Calculated properties

| compound | symmetry | case | experiment | theory | remark | result |
|---|---|---|---|---|---|---|
| HMnOCl | Cmc2_1 | Zn_{Mn} defect, 1-in-8 replacement | - | LDA | - | calculated maximum gap around the Fermi energy 2.014 eV; calculated highest occupied to lowest unoccupied eigenvalue gap 2.014 eV |
| Bi2Sb2S3Te3 | Pm | nanosheet, layer number N = 1 | - | rVV10 | - | conduction-band effective mass 0.14 m0 |
| Ni2Mo3W3 | P4mm | v_{Ni}^0 defect (next to 8 Mo and 4 W), supercell of 32 atoms | - | HSE06 | - | density of electronic states g(E) within roughly 0.4 eV on either side of the Fermi level 0.677 states/eV per atom |
| Y2CBr2 | R-3m | nanosheet, 2L | - | r2SCAN+D3(BJ) | - | electron affinity (EA) 4.68 eV |
| PtNiZn3 | C2/c | - | - | MACE-MPA-0 (machine-learned potential) | - | isotropic shear modulus μ (Hill approximation) 49.36 GPa; polycrystalline Young's modulus (Hill) 132.2 GPa; Hill-averaged Poisson ratio 0.339; longitudinal sound velocity v_l (polycrystalline) 4.289 km s⁻¹; v_t (polycrystal) 2.117 km s⁻¹; θ_D from the mean sound velocity 296.7 K |
| Ti2TaNbC3 | R3m | (11-20) surface, 4.6 Å film | - | HSE06 | - | vacuum work function 3.47 eV |
| GaCuMn | P6_3/mmc | - | - | HSE06 | doubtful: it includes the strain energy of another functional's geometry | heat of formation -0.15 eV atom⁻¹ |
| Cu4MgP2(0 0 1) surface | P4_2/mnm | d_slab = 9.3 Å | - | r²SCAN | - | vacuum work function 4.87 eV |
| hexagonal delafossite CuYO2 | - | Ir_{Cu} defect, 12.5% Ir-doped | undoped CuYO2 (phase not stated): optical gap 3.5 eV | HSE06 | - | calculated maximum gap around the Fermi energy 2.240 eV; calculated highest occupied to lowest unoccupied eigenvalue gap 2.240 eV; total spin moment m_s of the cell 2 μB |
| Cu4AuLa | F-43m | Ag_{Au} defect, 1-in-4 replacement | - | PBEsol | - | density of electronic states g(E) within roughly 0.4 eV on either side of the Fermi level 0.456 states/eV per atom |
| Pt8Fe2Mn(0 0 1) surface | C2/m | d_slab = 11.8 Å | - | LDA | - | magnetic moment per atom 1.12 Bohr magnetons per atom |
| Y4SbAsSe2 | P2/m | Ge substituting for Sb, 1 in 4 | - | MS0 | doubtful: it includes the strain energy of another functional's geometry | substitution energy -0.13 eV |
| InBi2Se4Cl | C2/m | - | - | HSE06 | doubtful: the k-points may have missed a band edge, or a crossing of bands | calculated maximum gap around the Fermi energy 1.810 eV; calculated highest occupied to lowest unoccupied eigenvalue gap 1.810 eV |
| Mg6Ga5Al | Immm | (001) surface, 19.2 Å film | - | r2SCAN+D3(BJ)+SOC | - | vacuum work function 3.74 eV |
| magnesium silicide(3 1 1) surface | Fm-3m | d_slab = 17.2 Å | bulk Mg2Si (cubic, Fm-3m): band gap 0.77 eV | HSE06 | - | calculated bandgap 0.38 eV |
| ScLuLa2O6 | P-6m2 | F_{O} defect (next to 3 Lu), 1-in-24 replacement | - | DD-r2SCANH | - | total spin moment m_s of the cell 1 μB; largest atomic spin magnetic moment 0.049 μB |
| Zn3STe2(0 1 0) surface | Imm2 | d_slab = 12.4 Å | - | WC | - | electron affinity (EA) 3.54 eV |
| BaAuSbSe3 | P21/m | (010) surface, 8.1 Å film | - | r²SCAN | - | ionization potential 5.09 eV |
| AuNb3 | P4/mmm | - | - | r²SCAN | - | a-axis lattice constant 3.382 Å; length of lattice vector c 6.231 Å |
| BiZnBaSb | C2/m | - | - | PBEsol | - | density of electronic states g(E) within roughly 0.4 eV on either side of the Fermi level 0.236 states/eV per atom |
| MgLa2Rh3Ge4 | P-4m2 | K substituting for La, 1 in 8 | - | PET-MAD-S 1.6 (machine-learned potential) | - | substitution energy 2.99 eV |
| Ca4Hf4O11 | Pm | Y substituting for Hf (6-fold site), 1 in 8 | - | SevenNet-0 (machine-learned potential) | - | substitution energy -0.65 eV |
| Sn4S3Se4Te | R3m | - | - | r²SCAN | - | a-axis lattice constant 7.767 Å; length of lattice vector c 18.52 Å |
| Nb2ZrN3 | R32 | Zr_{Nb}^0 defect (site 2 of 2), supercell of 48 atoms | - | PBEsol | - | density of electronic states g(E) within roughly 0.4 eV on either side of the Fermi level 0.334 states/eV per atom |